First-principles data

At the LAK level, Sn2HfZrO6 (space group P4/mmm) (remark: doubtful) shows a conduction-band effective mass of 0.29 mₑ.
At the optB86b-vdW level, HfZr3O8 (space group Pmmm) (at 6 GPa) shows a conduction-band effective mass of 0.82 mₑ.